Calculated properties

## lanthanum nickel nitride La2NiN2 [I4/mmm]
DFT-HSE06 results
arithmetic mean of the Voigt and Reuss shear moduli: 56.55 GPa
modulus of elasticity (Hill average): 145.9 GPa
elastic constant C11: 208.0 GPa
elastic constant C12: 67.36 GPa
elastic constant C13: 61.37 GPa
elastic constant C33: 249.0 GPa

## Co-Sn compound Co2Sn3 [P-3m1]
SevenNet-l3i5 (machine-learned potential) results
arithmetic mean of the Voigt and Reuss shear moduli: 23.19 GPa
modulus of elasticity (Hill average): 64.28 GPa
elastic constant C11: 122.8 GPa
elastic constant C12: 78.07 GPa
elastic constant C13: 79.00 GPa
elastic constant C33: 127.0 GPa

## rubidium copper selenide RbCuSe [P-6m2]
SevenNet-l3i5 (machine-learned potential) results
arithmetic mean of the Voigt and Reuss shear moduli: 17.93 GPa
modulus of elasticity (Hill average): 45.88 GPa
elastic constant C11: 86.57 GPa
elastic constant C12: 37.43 GPa
elastic constant C13: 11.56 GPa
elastic constant C33: 44.79 GPa

## MgTe (magnesium telluride) [F-43m]
PET-OMAD-S (machine-learned potential) results
arithmetic mean of the Voigt and Reuss shear moduli: 8.99 GPa
modulus of elasticity (Hill average): 25.11 GPa
elastic constant C11: 46.70 GPa
elastic constant C12: 37.41 GPa
elastic constant C44: 13.96 GPa
max. Γ phonon freq. (computed cell): 273.0 1/cm

## rubidium rhenium chloride RbReCl6 [R-3]
PET-OMat-S (machine-learned potential) results
arithmetic mean of the Voigt and Reuss shear moduli: 2.13 GPa
modulus of elasticity (Hill average): 5.80 GPa
elastic constant C11: 7.60 GPa
elastic constant C12: 5.11 GPa
elastic constant C13: 5.85 GPa
elastic constant C33: 20.87 GPa

## Ru-Cu compound RuCu3 [Pm-3m]
DFT-PBEsol results
arithmetic mean of the Voigt and Reuss shear moduli: 53.91 GPa
modulus of elasticity (Hill average): 148.6 GPa
elastic constant C11: 228.4 GPa
elastic constant C12: 190.1 GPa
elastic constant C44: 104.4 GPa
directionally averaged bare plasma frequency: 4.392 eV

## V2NiSi2 [Immm]
SevenNet-0 (machine-learned potential) results
arithmetic mean of the Voigt and Reuss shear moduli: 71.76 GPa
modulus of elasticity (Hill average): 190.8 GPa
ν (Hill average): 0.330
speed of sound (longitudinal, polycrystalline): 7.060 km/s
aggregate shear-wave velocity VS: 3.558 km/s
elastic Debye temperature θD: 509.1 K

## K2MnH5 [P4/mmm]
PET-OMat-S (machine-learned potential) results
remark: not the ground state
arithmetic mean of the Voigt and Reuss shear moduli: 17.32 GPa
modulus of elasticity (Hill average): 39.48 GPa
max. Γ phonon freq. (computed cell): 1518 1/cm
ν (Hill average): 0.140
speed of sound (longitudinal, polycrystalline): 4.787 km/s
aggregate shear-wave velocity VS: 3.099 km/s

## GaAlAsBi [Pmc21]
PET-OMAD-S (machine-learned potential) results
arithmetic mean of the Voigt and Reuss shear moduli: 25.39 GPa
modulus of elasticity (Hill average): 65.09 GPa
ν (Hill average): 0.282
speed of sound (longitudinal, polycrystalline): 3.780 km/s
aggregate shear-wave velocity VS: 2.083 km/s
elastic Debye temperature θD: 230.4 K

## sodium silver thallium chloride Na2AgTlCl6 [R3]
DFT-PBEsol results
arithmetic mean of the Voigt and Reuss shear moduli: 8.02 GPa
modulus of elasticity (Hill average): 22.12 GPa
elastic constant C11: 41.43 GPa
elastic constant C12: 26.39 GPa
elastic constant C13: 24.51 GPa
elastic constant C33: 39.40 GPa

## K2TiF4Cl2 [C2/m]
DFT-PBEsol results
arithmetic mean of the Voigt and Reuss shear moduli: 9.75 GPa
modulus of elasticity (Hill average): 24.90 GPa
max. Γ phonon freq. (computed cell): 590.8 1/cm
ν (Hill average): 0.277
speed of sound (longitudinal, polycrystalline): 3.475 km/s
aggregate shear-wave velocity VS: 1.929 km/s

## NaKInGaF6 [F-43m]
DFT (LDA) results
arithmetic mean of the Voigt and Reuss shear moduli: 23.54 GPa
modulus of elasticity (Hill average): 62.53 GPa
max. Γ phonon freq. (computed cell): 552.1 1/cm
ν (Hill average): 0.329
speed of sound (longitudinal, polycrystalline): 4.547 km/s
aggregate shear-wave velocity VS: 2.298 km/s

## Ta-Al-Cu compound TaAlCu4 [F-43m]
PET-OMat-S (machine-learned potential) results
arithmetic mean of the Voigt and Reuss shear moduli: 39.13 GPa
modulus of elasticity (Hill average): 108.5 GPa
elastic constant C11: 183.4 GPa
elastic constant C12: 146.0 GPa
elastic constant C44: 63.89 GPa
ν (Hill average): 0.386

## anatase TiO2 [I41/amd]
DFT-PBEsol results
arithmetic mean of the Voigt and Reuss shear moduli: 57.51 GPa
modulus of elasticity (Hill average): 156.7 GPa
elastic constant C11: 358.0 GPa
elastic constant C12: 153.8 GPa
elastic constant C13: 148.8 GPa
experiment: TiO2 (P42/mnm): Young's modulus = 273 GPa (density 4200 kg/m3, read from graph); TiO2 (rutile, P42/mnm): shear modulus = 113.1 GPa

## Al4P2BiSb [P-4m2]
PET-OMAD-S (machine-learned potential) results
arithmetic mean of the Voigt and Reuss shear moduli: 29.25 GPa
modulus of elasticity (Hill average): 75.74 GPa
elastic constant C11: 104.3 GPa
elastic constant C12: 32.96 GPa
elastic constant C13: 48.43 GPa
elastic constant C33: 85.41 GPa

## Pd-Ag compound PdAg7 [Fm-3m]
PET-OMAD-S (machine-learned potential) results
arithmetic mean of the Voigt and Reuss shear moduli: 42.22 GPa
modulus of elasticity (Hill average): 113.8 GPa
elastic constant C11: 158.2 GPa
elastic constant C12: 107.5 GPa
elastic constant C44: 59.48 GPa
ν (Hill average): 0.347